{"formula": "FePd13", "sg": "C2/m, #12", "case": "(11-1) surface plane", "xc": "r²SCAN", "specific surface energy [J/m2]": 1.60}
{"formula": "Nb2MnAl3", "sg": "P6_3/mmc, #194", "xc": "r²SCAN", "magnetic moment [μ_B/atom]": 0.00}
{"formula": "MgNi4O5", "sg": "P6_3/mmc, #194", "xc": "r2SCAN+U", "largest atomic magnetic moment [μ_B]": 1.67, "magnetic polarization J [T]": 0.00, "energy change from FM to the most stable non-FM ordering [meV per magnetic atom]": -76}
{"formula": "Cs2In2O3(O2)", "sg": "C2", "xc": "r²SCAN", "heat of formation [eV atom⁻¹]": -1.43}